DFT results

When a Fe(i) center in Si-I (charge +1, 3 unpaired electrons, no free-carrier scattering) is calculated with r2SCAN + T-matrix and Boltzmann transport (remark: this method missed its lab check on dopants that give free carriers; leaves out scattering by the defect's spin or reorientation; rough, as its electronic state depends on the k-points), the phononic thermal conductivity at 300 K with 1 × 10¹⁷ defects per cubic centimeter is 164 W/m·K, the phononic thermal conductivity at 300 K with 1 × 10¹⁸ defects per cubic centimeter is 161 W/m·K, the κ_L at 300 K with 1 × 10¹⁹ defects/cm³ is 141 W/m·K, the lattice thermal conductivity κ_L (300 K, 1e20 defects/cm³) is 85.3 W/m·K and the lattice part of the thermal conductivity at 300 K with 1 × 10²¹ defects per cm³ is 33.8 W/m·K.
We ran ωB97X-D3(BJ) on gaseous Ga(CH2Ph)Cl2⁻ (doublet, anion of: (benzyl)dichlorogallium) and found that its Hirshfeld spin on each Cl is 0.08.